First-principles data

harmonic transition-state theory on r2SCAN+rVV10//rev-vdW-DF2 predicts that decomposition of adsorbed Mo(PF)F<sub>2</sub> to adsorbed MoF<sub>2</sub> and adsorbed PF on the Mo(110) surface (remark: the same calculation in rev-vdW-DF2 missed its lab check on barriers) has a log10 of the forward rate constant in s⁻¹ (200 °C) of 8.2, a log10 of the forward rate constant in s⁻¹ (300 °C) of 9.0, a log10 of the forward rate constant in s⁻¹ (400 °C) of 9.5 and a log10 of the backward rate constant in s⁻¹ (300 °C, per site at unit coverages) of 5.9. harmonic transition-state theory on r2SCAN+rVV10//rev-vdW-DF2 gives the reaction RuCp2* → Ru(cyclo[CCHCHCHCH])(Cp)* + H* on Ru(0001) precovered with 7.5 H per nm² (1.59 nm² cell) (remark: the same calculation in rev-vdW-DF2 missed its lab check on clean surfaces' barriers; may be too fast, as any rise to the separated fragments isn't counted) a log10 of the forward rate constant in s⁻¹ (200 °C) of 11.6, a log10 of the forward rate constant in s⁻¹ (300 °C) of 11.8 and a log10 of the forward rate constant in s⁻¹ (400 °C) of 11.9. harmonic transition-state theory on optB88-vdW//rev-vdW-DF2 predicts that the reaction SiCl2SiCl3* → SiCl3* + SiCl2* on Si-terminated C54-TiSi2(111) precovered with 8.8 Si per nm² (supercell area of 1.36 nm²) (remark: the same calculation in rev-vdW-DF2 missed its lab check on clean surfaces' barriers; the barrier may be too high, as the path starts above the reactants' lowest state) has a log10 of the forward rate constant in s⁻¹ (200 °C) of 1.5, a log10 of the forward rate constant in s⁻¹ (300 °C) of 3.5, a log10 of the forward rate constant in s⁻¹ (400 °C) of 4.9 and a log10 of the backward rate constant in s⁻¹ (300 °C, per site at unit coverages) of 1.9. harmonic transition-state theory on optB88-vdW//rev-vdW-DF2 gives the reaction Ir(C2H4)2(acac)* + O* → Ir(C2H4)2* + CH3C(O)2CHC(CH3)O* on Ir(211) (acac: acetylacetonate) (remark: the same calculation in rev-vdW-DF2 missed its lab check on barriers; only an estimate, as no saddle converged) a log10 of the forward rate constant in s⁻¹ (200 °C, per site at unit coverages) of -9.5, a log10 of the forward rate constant in s⁻¹ (300 °C, per site at unit coverages) of -5.5, a log10 of the forward rate constant in s⁻¹ (400 °C, per site at unit coverages) of -2.6 and a log10 of the backward rate constant in s⁻¹ (300 °C, per site at unit coverages) of -13.8. harmonic transition-state theory on RPBE//rev-vdW-DF2 predicts that the reaction Al(CH2CHCH2)(CH3)2* → Al(CH2CHCH2)(CH3)* + CH3* on Al/Ni-terminated NiAl(110) has a log10 of the forward rate constant in s⁻¹ (200 °C) of 7.6, a log10 of the forward rate constant in s⁻¹ (300 °C) of 8.4, a log10 of the forward rate constant in s⁻¹ (400 °C) of 9.0, a log10 of the backward rate constant in s⁻¹ (300 °C, per site at unit coverages) of 7.9 and a log10 of the reaction probability per collision from the gas (300 °C) of -10.6. harmonic transition-state theory on rev-vdW-DF2 gives the reaction Rh(hfac)* → Rh(CF3C(O)CC(CF3)O)* + H* on Rh(211) (hfac: hexafluoroacetylacetonate) (remark: this method missed its lab check on barriers) a log10 of the forward rate constant in s⁻¹ (200 °C) of 3.6, a log10 of the forward rate constant in s⁻¹ (300 °C) of 5.2, a log10 of the forward rate constant in s⁻¹ (400 °C) of 6.4 and a log10 of the backward rate constant in s⁻¹ (300 °C, per site at unit coverages) of 3.9. harmonic transition-state theory on rev-vdW-DF2 predicts that the elementary step MoH<sub>2</sub>* + H* → MoH* + H<sub>2</sub>* on hexagonal MoSi<sub>2</sub>(10-11) with Si termination (remark: this method missed its lab check on barriers; the surface itself rearranges; an adsorbed atom has sunk below the surface; the saddle is only one stage's, and another may be higher; DFT didn't follow the whole path) has a log10 of the forward rate constant in s⁻¹ (200 °C, per site at unit coverages) of 5.3, a log10 of the forward rate constant in s⁻¹ (300 °C, per site at unit coverages) of 6.8 and a log10 of the forward rate constant in s⁻¹ (400 °C, per site at unit coverages) of 7.8. harmonic transition-state theory on optB88-vdW//rev-vdW-DF2 gives CH<sub>3</sub>CH<sub>2</sub>CHC* → CH<sub>3</sub>CHCHC* + H* on N/Ti-terminated TiN(100) (remark: the same calculation in rev-vdW-DF2 missed its lab check on barriers) a log10 of the forward rate constant in s⁻¹ (200 °C) of 0.2, a log10 of the forward rate constant in s⁻¹ (300 °C) of 2.3, a log10 of the forward rate constant in s⁻¹ (400 °C) of 3.8 and a log10 of the backward rate constant in s⁻¹ (300 °C, per site at unit coverages) of 8.4. harmonic transition-state theory on optB88-vdW//rev-vdW-DF2 gives the reaction NH3* + Cl* → NH2* + HCl* on Si-terminated CoSi2(111) (remark: the same calculation in rev-vdW-DF2 missed its lab check on barriers; a lower minimum lies just before the saddle) a log10 of the forward rate constant in s⁻¹ (200 °C, per site at unit coverages) of 3.9, a log10 of the forward rate constant in s⁻¹ (300 °C, per site at unit coverages) of 5.5 and a log10 of the forward rate constant in s⁻¹ (400 °C, per site at unit coverages) of 6.7. harmonic transition-state theory on RPBE//rev-vdW-DF2 gives splitting of chemisorbed Al(CH<sub>3</sub>)I<sub>2</sub> into adsorbed Al(CH<sub>3</sub>)I and an iodine adatom on Al-terminated Al<sub>3</sub>Ta(110) a log10 of the forward rate constant in s⁻¹ (200 °C) of 10.0, a log10 of the forward rate constant in s⁻¹ (300 °C) of 10.5, a log10 of the forward rate constant in s⁻¹ (400 °C) of 10.8, a log10 of the backward rate constant in s⁻¹ (300 °C, per site at unit coverages) of 11.1 and a log10 of the reaction probability per collision from the gas (300 °C) of 0.0. harmonic transition-state theory on rev-vdW-DF2 predicts that splitting of surface-bound SiI<sub>2</sub>OC(CH<sub>3</sub>)(CHC(CH<sub>3</sub>)(O)) into acac* and SiI<sub>2</sub>* on the Co/Si-terminated (100) facet of CoSi (acac: acetylacetonate) (remark: this method missed its lab check on barriers; an adsorbate has partly split; the barrier may be too low, as DFT didn't follow the whole path) has a log10 of the forward rate constant in s⁻¹ (200 °C) of 5.8, a log10 of the forward rate constant in s⁻¹ (300 °C) of 7.0 and a log10 of the forward rate constant in s⁻¹ (400 °C) of 7.8. harmonic transition-state theory on rev-vdW-DF2 predicts that the Al(C<sub>2</sub>H<sub>5</sub>)<sub>2</sub>Cl* → Al(C<sub>2</sub>H<sub>5</sub>)Cl* + C<sub>2</sub>H<sub>5</sub>* step on the Al-terminated (110) facet of γ-TiAl (remark: this method missed its lab check on barriers) has a log10 of the forward rate constant in s⁻¹ (200 °C) of 11.9, a log10 of the forward rate constant in s⁻¹ (300 °C) of 12.1, a log10 of the forward rate constant in s⁻¹ (400 °C) of 12.1, a log10 of the backward rate constant in s⁻¹ (300 °C, per site at unit coverages) of 10.8 and a log10 of the reaction probability per collision from the gas (300 °C) of 0.0. harmonic transition-state theory on rev-vdW-DF2 gives the surface reaction CNH<sub>2</sub>_ads → CNH_ads + H_ads on single-crystal Ni(111) (remark: this method missed its lab check on barriers) a log10 of the forward rate constant in s⁻¹ (200 °C) of -0.2, a log10 of the forward rate constant in s⁻¹ (300 °C) of 2.0, a log10 of the forward rate constant in s⁻¹ (400 °C) of 3.5 and a log10 of the backward rate constant in s⁻¹ (300 °C, per site at unit coverages) of 1.6. harmonic transition-state theory on rev-vdW-DF2 predicts that the elementary step *SiClOC(CH<sub>3</sub>)(CHC(CH<sub>3</sub>)(O)) → *acac + *SiCl over NiSi<sub>2</sub>(111) (Si-terminated) (acac: acetylacetonate) (remark: this method missed its lab check on barriers) has a log10 of the forward rate constant in s⁻¹ (200 °C) of 1.3, a log10 of the forward rate constant in s⁻¹ (300 °C) of 3.5, a log10 of the forward rate constant in s⁻¹ (400 °C) of 5.1 and a log10 of the backward rate constant in s⁻¹ (300 °C, per site at unit coverages) of 7.8. harmonic transition-state theory on rev-vdW-DF2 gives Cu(111): C<sub>2</sub>H<sub>6</sub>* → 2 CH<sub>3</sub>* (remark: this method missed its lab check on barriers) a log10 of the forward rate constant in s⁻¹ (200 °C) of -17.9, a log10 of the forward rate constant in s⁻¹ (300 °C) of -12.8, a log10 of the forward rate constant in s⁻¹ (400 °C) of -9.2, a log10 of the backward rate constant in s⁻¹ (300 °C, per site at unit coverages) of -2.3 and a log10 of the reaction probability per collision from the gas (300 °C) of -24.7. harmonic transition-state theory on r2SCAN+rVV10//rev-vdW-DF2 predicts that the reaction EtCpH* → (EtCp)* + H* on Ru/Si-terminated CsCl-type RuSi(110) (EtCpH: 1-ethylcyclopentadiene) (remark: the same calculation in rev-vdW-DF2 missed its lab check on barriers) has a log10 of the forward rate constant in s⁻¹ (200 °C) of 5.3, a log10 of the forward rate constant in s⁻¹ (300 °C) of 6.8, a log10 of the forward rate constant in s⁻¹ (400 °C) of 7.8, a log10 of the backward rate constant in s⁻¹ (300 °C, per site at unit coverages) of 6.9 and a log10 of the reaction probability per collision from the gas (300 °C) of 0.0.